Simulation summary

At the optB88-vdW level, the Ag_Y defect in ThSi2-type yttrium disilicide (10% Ag) shows a density of states within about 0.4 eV of the Fermi level of 0.440 states/eV per atom.

According to GW (G₀W₀@r2SCAN), monoclinic ZnC₄H₂O₄ (C2/c) has a calculated widest gap near the Fermi level of 6.524 eV and a calculated gap between filled and empty levels of 6.524 eV.